Calculated properties

compound, space group, system, theory, remark, result
monoclinic HfO2, -, "Ta on the Hf site complexed with a H interstitial, M_tot = 0 μ_B at q = +2, M_tot = 1 μ_B at q = +1, metastable state at q = +1", r²SCAN + one-dimensional multiphonon theory with HSE06 coupling, "one charge is never the lowest (negative U); the pair isn't bound at some charges; from an extrapolated curve; near or past the s-wave limit, so it only shows fast capture; such values missed their lab check badly, and real capture can be far faster", "electron-capture cross section of the +2 charge state at 300 K, direct multiphonon process 9.8e-13 cm²"
zinc-blende GaP, F-43m, "Nb on the Ga site, total spin moment of 1 μB in the +1 charge state and 2 μB in the 0 charge state", HSE06 + one-dimensional multiphonon theory, "from an extrapolated curve; other routes probably dominate; such values missed their lab check badly, and real capture can be far faster", "σp(T = 300 K) for direct multiphonon capture of a hole at a defect of charge 0 4e-21 cm²; σp(T = 150 K) for direct multiphonon capture of a hole at a defect of charge 0 6.7e-22 cm²; σp(T = 450 K) for direct multiphonon capture of a hole at a defect of charge 0 1.7e-20 cm²; hole capture coefficient Cp at 300 K by direct multiphonon capture, initial charge state 0 5.7e-14 cm³/s; Ea of the hole-capture cross-section σp(T) around 300 K (initial charge state q = 0) 0.09 eV"
hexagonal La2O3, P-3m1, "Fe on the La site, total spin moment of 4 μB in the -1 charge state and 3 μB in the -2 charge state", r²SCAN + one-dimensional multiphonon theory with HSE06 coupling, "it has rearranged away from the named sites; a real capture probably passes through an excited state; one vibration describes it poorly; from an extrapolated curve; such values missed their lab check badly, and real capture can be far faster", "electron-capture cross section of the -1 charge state at 300 K, direct multiphonon process 1.7e-17 cm²"
Ga1 In1 O4 Zn1, P2/m, "Li on the Zn site complexed with N on the O site, cation-ordered structure, O site coordinated by 2 Ga + 2 Zn (mean distance 2.03 Å), total magnetic moment 1 μB for q = -1 and 0 μB for q = -2", r²SCAN + one-dimensional multiphonon theory with HSE06 coupling, "the pair isn't bound at some charges; one charge would lose its carrier to a band; from an extrapolated curve; other routes probably dominate; depends on where the coupling is taken; such values missed their lab check badly, and real capture can be far faster", σp(T = 300 K) for direct multiphonon capture of a hole at a defect of charge -2 2.8e-15 cm²
4H-SiC, -, "Al on the Si site complexed with the Si vacancy, first defect on the hexagonal (h) and second on the cubic (k) Si site, net magnetic moment 3 μB when the charge is -2 and 2 μB when it is -3", DD-r²SCAN + one-dimensional multiphonon theory with HSE06 coupling, "the spin is unsure; the pair isn't bound at some charges; from an extrapolated curve; such values missed their lab check badly, and real capture can be far faster", "electron-capture cross section of the -2 charge state at 300 K, direct multiphonon process 2.2e-20 cm²"
Hf1 O4 Zr1, Pc, "Sb on the Hf site, total spin moment of 1 μB in the 0 charge state and 0 μB in the -1 charge state", HSE06 + one-dimensional multiphonon theory, "one charge is never the lowest (negative U); the host also self-traps holes; other routes probably dominate; such values missed their lab check badly, and real capture can be far faster", "σp(T = 300 K) for direct multiphonon capture of a hole at a defect of charge -1 2.8e-22 cm²; σp(T = 150 K) for direct multiphonon capture of a hole at a defect of charge -1 6.3e-23 cm²; σp(T = 450 K) for direct multiphonon capture of a hole at a defect of charge -1 2.1e-21 cm²; hole capture coefficient Cp at 300 K by direct multiphonon capture, initial charge state -1 2.1e-15 cm³/s; Ea of the hole-capture cross-section σp(T) around 300 K (initial charge state q = -1) 0.10 eV"
beta-Si3N4, -, "C on the Si site complexed with Ti on the Si site, M_tot = 1 μ_B at q = +1, M_tot = 0 μ_B at q = 0, metastable state at q = +1", HSE06 + one-dimensional multiphonon theory, "from an extrapolated curve; such values missed their lab check badly, and real capture can be far faster", "σp(T = 300 K) for direct multiphonon capture of a hole at a defect of charge 0 3.2e-16 cm²; σp(T = 150 K) for direct multiphonon capture of a hole at a defect of charge 0 2.1e-16 cm²; σp(T = 450 K) for direct multiphonon capture of a hole at a defect of charge 0 5.2e-16 cm²; hole capture coefficient Cp at 300 K by direct multiphonon capture, initial charge state 0 3.7e-09 cm³/s; Ea of the hole-capture cross-section σp(T) around 300 K (initial charge state q = 0) 0.03 eV"
wurtzite ZnO, P63mc, "Au on Zn's site, net spin 1 μB at charge 0 and 0 μB at charge -1", DD-r²SCAN + one-dimensional multiphonon theory with HSE06 coupling, "such values missed their lab check badly, and real capture can be far faster", "electron-capture cross section of the 0 charge state at 300 K, direct multiphonon process 6.8e-15 cm²"
wurtzite GaN, P63mc, "Mg on Ga's site next to a vacancy of Ga, net spin 0 μB at charge 0 and 1 μB at charge -1, in a metastable form at charge -1", DD-r²SCAN + one-dimensional multiphonon theory with HSE06 coupling, "a lower electronic state was found; such values missed their lab check badly, and real capture can be far faster", "electron-capture cross section of the 0 charge state at 300 K, direct multiphonon process 1.5e-16 cm²"
sinoite (Si2N2O), -, "Mn on the Si site, total spin moment of 3 μB in the 0 charge state and 4 μB in the -1 charge state", HSE06 + one-dimensional multiphonon theory, "from an extrapolated curve; other routes probably dominate; such values missed their lab check badly, and real capture can be far faster", "σp(T = 300 K) for direct multiphonon capture of a hole at a defect of charge -1 3.2e-16 cm²; σp(T = 150 K) for direct multiphonon capture of a hole at a defect of charge -1 3.8e-16 cm²; σp(T = 450 K) for direct multiphonon capture of a hole at a defect of charge -1 4.5e-16 cm²; hole capture coefficient Cp at 300 K by direct multiphonon capture, initial charge state -1 2.5e-09 cm³/s; Ea of the hole-capture cross-section σp(T) around 300 K (initial charge state q = -1) 0.01 eV"
baddeleyite (ZrO2), -, "Sc on the Zr site, total spin moment of 1 μB in the 0 charge state and 0 μB in the -1 charge state", DD-r²SCAN + one-dimensional multiphonon theory with HSE06 coupling, "the same atoms are lower as another defect; the host also self-traps holes; from an extrapolated curve; near or past the s-wave limit, so it only shows fast capture; such values missed their lab check badly, and real capture can be far faster", σp(T = 300 K) for direct multiphonon capture of a hole at a defect of charge -1 2e-12 cm²
rutile TiO2, P42/mnm, "Os on the Ti site, total spin moment of 2 μB in the 0 charge state and 1 μB in the -1 charge state", HSE06 + one-dimensional multiphonon theory, "the carrier changes its orbital on the way; depends on the cell's size; from an extrapolated curve; such values missed their lab check badly, and real capture can be far faster", "electron-capture cross section of the 0 charge state at 300 K, direct multiphonon process 1.6e-16 cm²; electron-capture cross section of the 0 charge state at 150 K, direct multiphonon process 2.4e-16 cm²; electron-capture cross section of the 0 charge state at 450 K, direct multiphonon process 1.2e-16 cm²; electron trapping coefficient at 300 K via direct multiphonon emission, trap charge state 0 prior to capture 1.9e-09 cm³/s; activation energy of the electron capture cross-section near 300 K, charge state 0 -0.02 eV"
periclase (MgO), -, "N on the O site, total spin moment of 0 μB in the +3 charge state and 1 μB in the +2 charge state", DD-r²SCAN + one-dimensional multiphonon theory with HSE06 coupling, "it has rearranged away from the named sites; a lower electronic state was found; one charge is never the lowest (negative U); the carrier changes its orbital on the way; one vibration describes it poorly; from an extrapolated curve; other routes probably dominate; such values missed their lab check badly, and real capture can be far faster", "electron-capture cross section of the +3 charge state at 300 K, direct multiphonon process 3.2e-16 cm²"
α-quartz SiO2, -, "C on the Si site complexed with Ge on the Si site, total spin moment of 1 μB in the +1 charge state and 0 μB in the 0 charge state", DD-r²SCAN + one-dimensional multiphonon theory with HSE06 coupling, "one vibration describes it poorly; the carrier changes its orbital on the way; from an extrapolated curve; near or past the s-wave limit, so it only shows fast capture; such values missed their lab check badly, and real capture can be far faster", σp(T = 300 K) for direct multiphonon capture of a hole at a defect of charge 0 1.5e-14 cm²
Si-I, -, "substitutional Ge complexed with a F interstitial, M_tot = 1 μ_B at q = 0, M_tot = 0 μ_B at q = -1, metastable state at q = 0", HISS + one-dimensional multiphonon theory with HSE06 coupling, "one charge is never the lowest (negative U); the pair isn't bound at some charges; other routes probably dominate; such values missed their lab check badly, and real capture can be far faster", "electron-capture cross section of the 0 charge state at 300 K, direct multiphonon process 2.8e-23 cm²"
monoclinic Ga2O3, -, "Pd on the Ga site, Ga site with 6 O ligands, mean bond length 2.00 Å, net spin moment 1 μB when the charge is 0 and 2 μB when it is -1", HISS + one-dimensional multiphonon theory with HSE06 coupling, "the host also self-traps holes; from an extrapolated curve; other routes probably dominate; such values missed their lab check badly, and real capture can be far faster", σp(T = 300 K) for direct multiphonon capture of a hole at a defect of charge -1 6e-23 cm²